formula & system & functional & remark & energy of the pre-reaction complex relative to the gas-phase molecule and the bare glass [eV] \\
\hline
amorphous phase of La2Si2O7 & reaction Si-O + NH3 → Si-NH2 + H-O of one molecule with one Si-O bond, at one 1.63 Å bond chosen for a low-energy saddle point, where the Si under attack has 4 O neighbours and the leaving O has 1 Si and 2 La, its other bonds lying at 100° and 130° to this one & rev-vdW-DF2 on r2SCAN+rVV10 geometries & not checked against measurements; a learned potential made the glass; other bonds change too; the search is unsure in glasses with a metal; includes a lasting rearrangement of the glass & -0.39 \\
amorphous phase of Hf2Si2O5N2 & reaction Hf-O + NH3 → Hf-NH2 + H-O of one molecule with one Hf-O bond, at one 1.89 Å bond picked as typical, with the attacked Hf bonded to 3 O and 2 N, and the leaving O to 1 Si and 1 Hf at an angle of 157° to the bond & PBE0-D3(BJ) on r2SCAN+rVV10 geometries & not checked against measurements; a learned potential made the glass; the search is unsure in glasses with a metal & -0.61 \\
amorphous Si2N2O & reaction Si-O + H2S → Si-SH + H-O of one molecule with one Si-O bond, at one 1.63 Å bond picked for a low transition state, with the attacked Si bonded to 3 O and 1 N, and the leaving O to 2 Si at an angle of 122° to the bond & r2SCAN on r2SCAN+rVV10 geometries & not checked against measurements; a learned potential made the glass & 0.48 \\
amorphous Y2Si2O7 & reaction Si-O + NH3 → Si-NH2 + H-O of one molecule with one Si-O bond, at one 1.64 Å bond picked as typical, with the attacked Si bonded to 4 O, and the leaving O to 1 Si and 2 Y at angles of 121° and 128° to the bond & r2SCAN on r2SCAN+rVV10 geometries & not checked against measurements; a learned potential made the glass; other bonds change too; the search is unsure in glasses with a metal & 0.36 \\
amorphous phase of GeO2 & reaction Ge-O + NH3 → Ge-NH2 + H-O of one molecule with one Ge-O bond, one chosen typical bond, 1.76 Å, Ge under attack bonded to O at 1.76, 1.76, 1.76, 1.77 Å, leaving O with 2 Ge inclined 126° to the bond & r2SCAN+rVV10 & not checked against measurements; a learned potential made the glass; other bonds change too; includes a lasting rearrangement of the glass & -1.14 \\
amorphous LaAlO3 & reaction Al-O + H2 → Al-H + H-O of one molecule with one Al-O bond, at one 1.78 Å bond picked for a low transition state, with the attacked Al bonded to 4 O, and the leaving O to 3 Al and 1 La at angles of 91°, 92° and 175° to the bond & r2SCAN on r2SCAN+rVV10 geometries & not checked against measurements; a learned potential made the glass; the search is unsure in glasses with a metal & 0.10 \\
amorphous phase of GeSe2 & reaction Se-Se + H2S → Se-SH + H-Se of one molecule with one Se-Se bond, d(Se–Se) = 2.34 Å, site selected for a low-lying TS, attacked Se (1 Se + 1 Ge), leaving Se (1 Se + 1 Ge, at 102° to the bond) & r2SCAN on r2SCAN+rVV10 geometries & not checked against measurements; a learned potential made the glass & 0.09 \\
amorphous Si30B8O72 (borosilicate glass, 4 B : 15 Si) & reaction Si-O + HCl → Si-Cl + H-O of one molecule with one Si-O bond, local geometry of one site picked for a low-energy final state: 1.63 Å bond from the attacked Si (4 O ligands) to the leaving O (bound to 1 B and 1 Si, 137° apart) & r2SCAN on r2SCAN+rVV10 geometries & not checked against measurements; the glass is a bond-switching model & 0.92 \\
a-SiCN:H (21 at.% H, Si46N32C26H28) & reaction Si-N + HCl → Si-Cl + H-N of one molecule with one Si-N bond, one representative 1.73 Å bond, attacked Si coordinated by 2 N and 2 C, leaving N by 3 Si at 121° and 122° to that bond & r2SCAN on r2SCAN+rVV10 geometries & not checked against measurements; the glass is a bond-switching model; this glass's gap and easiest reactions may be those of defects & 1.29 \\
H-free amorphous silicon oxycarbide with 9 at.% C (Si42C10O64 model) & reaction Si-C + HCl → Si-Cl + H-C of one molecule with one Si-C bond, single typical site, bond length 1.89 Å, target Si coordination: 3 O and 1 C, leaving C coordination: 4 Si, angles to the bond at C: 107°, 114°, 117° & r2SCAN on r2SCAN+rVV10 geometries & not checked against measurements; the glass is a bond-switching model & 1.26 \\
hydrogenated amorphous silicon-carbon alloy (a-SiC:H) with 42 at.% H (model composition Si40C44H60) & reaction Si-C + CH3OH → Si-OCH3 + H-C of one molecule with one Si-C bond, at a representative 1.89 Å Si–C bond, with the attacked Si coordinated by 4 C, and the leaving C by 2 H and 2 Si at 105°, 107° and 115° to that bond & rev-vdW-DF2 on r2SCAN+rVV10 geometries & not checked against measurements; the glass is a bond-switching model & 0.22 \\
amorphous SiO_x (x = 1.75) in a supercell of composition Si40O70 & reaction Si-O + H2 → Si-H + H-O of one molecule with one Si-O bond, single representative bond, d(Si–O) = 1.63 Å, ∠Si–O–Si = 144°, attacked Si bonded to 3 O + 1 Si, leaving O to 2 Si & r2SCAN+rVV10 & not checked against measurements; the glass is a bond-switching model & -0.14 \\
amorphous phase of GeSe & reaction Ge-Se + CH3OH → Ge-OCH3 + H-Se of one molecule with one Ge-Se bond, at one 2.41 Å bond picked for a low transition state and for a low product, with the attacked Ge bonded to 1 Se and 3 Ge, and the leaving Se to 2 Ge at an angle of 113° to the bond & r2SCAN on r2SCAN+rVV10 geometries & not checked against measurements; a learned potential made the glass & -0.38 \\
amorphous sp²-BN & reaction B-N + H2S → B-SH + H-N of one molecule with one B-N bond, for one 1.41 Å B–N bond chosen for its low-energy transition state, attacked B coordinated by 3 N, leaving N by 3 B, B–N–B angles 112° and 123° to that bond & r2SCAN+rVV10 & not checked against measurements; the glass is a bond-switching model & -0.51 \\
amorphous phase of As2Se3 & reaction As-As + H2 → As-H + H-As of one molecule with one As-As bond, one 2.54 Å target bond screened for a low TS, attacked As coordinated by 2 Se and 1 As, leaving As coordinated by 2 Se and 1 As at 84° and 99° to the bond & r2SCAN on r2SCAN+rVV10 geometries & not checked against measurements; a learned potential made the glass & 0.06 \\
hybrid organosilica glass (SiCOH) with CH2 substituted for one in four bridging oxygens (simulation cell Si32C16O48H32) & reaction Si-O + H2S → Si-SH + H-O of one molecule with one Si-O bond, site selected as typical, Si–O distance 1.62 Å, first shell of 4 O for the attacked Si and 2 Si for the leaving O, Si–O–Si = 136° & PBE0-D3(BJ) on r2SCAN+rVV10 geometries & not checked against measurements; the glass is a bond-switching model & 0.32 \\
Si28B6P4O75 model of BPSG with three B and two P for every 14 Si & reaction Si-O + H2S → Si-SH + H-O of one molecule with one Si-O bond, attack at Si in 4-fold O coordination, leaving O attached to 1 P and 1 Si with a bond angle of 123°, at one 1.66 Å bond selected for a low-energy TS & rev-vdW-DF2 on r2SCAN+rVV10 geometries & not checked against measurements; the glass is a bond-switching model; other bonds change too; includes a lasting rearrangement of the glass & -0.20 \\
amorphous SiO2 (densified) & reaction Si-O + NH3 → Si-NH2 + H-O of one molecule with one Si-O bond, single 1.65 Å bond picked for low TS energy, attacked Si 4-fold coordinated by O, leaving O 2-fold coordinated by Si, bond angle at that O 123° & rev-vdW-DF2 on r2SCAN+rVV10 geometries & not checked against measurements; the glass is a bond-switching model & -0.44 \\
amorphous TiSi2O6 & reaction Si-O + NH3 → Si-NH2 + H-O of one molecule with one Si-O bond, at one 1.61 Å bond picked as typical, with the attacked Si bonded to 4 O, and the leaving O to 2 Si at an angle of 134° to the bond & rev-vdW-DF2 on r2SCAN+rVV10 geometries & not checked against measurements; a learned potential made the glass; other bonds change too; the search is unsure in glasses with a metal; counted from a lower form of the glass & -0.83 \\
amorphous phase of WO3 & reaction W-O + HBr → W-Br + H-O of one molecule with one W-O bond, site selected as typical, W–O distance 1.91 Å, first shell of 5 O for the attacked W and 2 W for the leaving O, W–O–W = 108° & r2SCAN on r2SCAN+rVV10 geometries & not checked against measurements; a learned potential made the glass; its cells are open ones, with large voids; the search is unsure in glasses with a metal & -0.32 \\
low-k organosilicate glass (SiCOH) with a 1:3 CH3:Si ratio (Si30C10O55H30 supercell) & reaction Si-CH3 + HBr → Si-Br + CH4 of one molecule with one Si-CH3 bond, for one 1.84 Å Si–C bond selected for low transition-state energy, attacked Si coordinated by 3 O and 1 C, leaving C by 3 H and 1 Si, at 111°, 111° and 111° to the breaking bond & r2SCAN+rVV10 & not checked against measurements; the glass is a bond-switching model & -0.40 \\
amorphous phase of Na2Si2O5 & reaction Si-O + HF → Si-F + H-O of one molecule with one Si-O bond, site selected as typical, Si–O distance 1.67 Å, first shell of 4 O for the attacked Si and 2 Si for the leaving O, Si–O–Si = 128° & r2SCAN+rVV10 & not checked against measurements; a learned potential made the glass; other bonds change too; the search is unsure in glasses with a metal & -1.08 \\
porous organosilicate glass (SiCOH) with a CH3:Si ratio of 2:3 (Si27C18O45H54 model) & reaction Si-CH3 + CH3OH → Si-OCH3 + CH4 of one molecule with one Si-CH3 bond, for one 1.84 Å Si–C bond selected for low transition-state energy, attacked Si coordinated by 3 O and 1 C, leaving C by 3 H and 1 Si, at 111°, 111° and 112° to the breaking bond & r2SCAN on r2SCAN+rVV10 geometries & not checked against measurements; the glass is a bond-switching model & -0.35 \\
hydrogenated amorphous silicon, with 10% H (modelled as H12Si108) & reaction Si-Si + CH3OH → Si-OCH3 + H-Si of one molecule with one Si-Si bond, at one 2.43 Å bond picked for a low product, with the attacked Si bonded to 4 Si, and the leaving Si to 4 Si at angles of 62°, 91° and 119° to the bond & PBE0-D3(BJ) on r2SCAN+rVV10 geometries & not checked against measurements; a learned potential made the glass; some cells of the glass have a lower form & 1.24 \\